{"formula": "LaCu4P3", "sg": "P4/mmm", "case": "As substituting for P (4-fold site), 1 in 12", "xc": "DFT-PBEsol", "ΔE_sub [eV]": 0.3}
{"formula": "ordered LaIn₀.₅Ga₀.₅", "sg": "P4/mmm, #123", "case": "Sn-on-Ga substitution, 1/8 substitution", "xc": "optPBE-vdW", "ΔE_sub [eV]": -0.2}
{"formula": "MoP₂", "sg": "Cmc2₁, #36", "case": "Ta-on-Mo substitution, 1/12 substitution", "xc": "DFT-HSE06", "ΔE_sub [eV]": -0.1}
{"formula": "Ga₃In₃PSb₅", "sg": "Cm, #8", "case": "Pb-on-In substitution (next to 1 P and 3 Sb), 1/9 substitution", "xc": "r2SCAN+SOC", "remark": "doubtful: it includes the strain energy of another functional's geometry", "ΔE_sub [eV]": 1.1}
{"formula": "AlCuSSe", "sg": "I2₁2₁2₁, #24", "case": "Ge-on-Al substitution, 1/8 substitution", "xc": "DFT-HSE06", "remark": "doubtful: it includes the strain energy of another functional's geometry", "ΔE_sub [eV]": 3.1}
{"formula": "SrNiCuZn", "sg": "R3m", "case": "Pt substituting for Ni, 1 in 8", "xc": "r2SCAN+rVV10", "remark": "doubtful: it includes the strain energy of another functional's geometry", "ΔE_sub [eV]": -1.4}
{"formula": "TaMo", "sg": "I4/mmm", "case": "Zr substituting for Ta (8-fold site), 1 in 16", "xc": "r2SCAN+SOC", "remark": "doubtful: it includes the strain energy of another functional's geometry", "ΔE_sub [eV]": 0.7}
{"formula": "FeTa", "sg": "Pm3̄m, #221", "case": "vanadium-on-Ta substitution, 1/16 substitution", "xc": "DFT-r2SCAN", "remark": "doubtful", "ΔE_sub [eV]": 0.2}
{"formula": "Hf₅Ge₃", "sg": "P6₃/mcm, #193", "case": "Au-on-Hf substitution (15-fold site), 1/20 substitution", "xc": "DFT-r2SCAN", "ΔE_sub [eV]": 1.6}
{"formula": "thortveitite-type In2Ge2O7", "sg": "C2/m", "case": "Cr substituting for Ge, 1 in 8", "xc": "DFT-PBEsol", "ΔE_sub [eV]": -0.3}
{"formula": "MgZr2In", "sg": "P4/mmm", "case": "Pb substituting for Mg, 1 in 8", "xc": "r2SCAN+SOC", "remark": "doubtful: it includes the strain energy of another functional's geometry", "ΔE_sub [eV]": -0.4}
{"formula": "ZnPtSrBa", "sg": "R3m, #160", "case": "Ca-on-Sr substitution, 1/7 substitution", "xc": "DFT-PBEsol", "ΔE_sub [eV]": 0.0}
{"formula": "Ga2Al2AsSb3", "sg": "Pm", "case": "Pb substituting for Ga (site 4 of 4), 1 in 8", "xc": "AM05", "remark": "doubtful: it includes the strain energy of another functional's geometry", "ΔE_sub [eV]": 1.2}
{"formula": "InSc₂N₃", "sg": "Pmmm, #47", "case": "Zn-on-In substitution, 1/4 substitution", "xc": "optB86b-vdW", "remark": "doubtful: it includes the strain energy of another functional's geometry", "ΔE_sub [eV]": 0.8}
{"formula": "ordered HfTa₀.₅Nb₁.₅N₃", "sg": "P3m1, #156", "case": "Ti-on-Hf substitution (site 1 of 2), 1/8 substitution", "xc": "PET-OMat-S (machine-learned potential)", "ΔE_sub [eV]": 0.0}
{"formula": "CuPd₄", "sg": "I4/mmm, #139", "case": "Ni-on-Cu substitution, 1/5 substitution", "xc": "DFT-PBEsol", "ΔE_sub [eV]": 0.3}
{"formula": "ScZrPd4Ga2", "sg": "P-6m2", "case": "Au substituting for Pd (next to 3 Ga, 4 Pd, 3 Sc and 1 Zr), 1 in 16", "xc": "PET-OMat-S (machine-learned potential)", "ΔE_sub [eV]": 0.4}
{"formula": "Pd₂Nb", "sg": "Immm, #71", "case": "In-on-Nb substitution, 1/9 substitution", "xc": "PET-OMAD-S (machine-learned potential)", "ΔE_sub [eV]": 0.5}
{"formula": "PdNa₂S₂", "sg": "Cmc2₁, #36", "case": "Cd-on-Na substitution (7-fold site), 1/12 substitution", "xc": "r2SCAN+SOC", "ΔE_sub [eV]": 1.7}
{"formula": "Mg₂C₃", "sg": "C2/m, #12", "case": "N-on-C substitution (5-fold site), 1/36 substitution", "xc": "DFT-PBEsol", "remark": "doubtful: the cell isn't fully relaxed", "ΔE_sub [eV]": -0.5}
{"formula": "YLa₃O₆", "sg": "R3̄, #148", "case": "P-on-O substitution (site 1 of 2), 1/24 substitution", "xc": "DFT-r2SCAN", "ΔE_sub [eV]": 7.0}
{"formula": "L21 Fe₂MnSi", "case": "Ru-on-Fe substitution, 1/16 substitution", "xc": "MACE-MPA-0 (machine-learned potential)", "ΔE_sub [eV]": 0.0}
{"formula": "B2 AlPd", "case": "Sb-on-Pd substitution, 1/16 substitution", "xc": "DFT (LDA)", "remark": "doubtful: it includes the strain energy of another functional's geometry", "ΔE_sub [eV]": 3.5}
{"formula": "Ge13Si", "sg": "R3", "case": "Sn substituting for Ge (site 5 of 5), 1 in 52", "xc": "r2SCAN+D3(BJ)-ATM", "ΔE_sub [eV]": 0.3}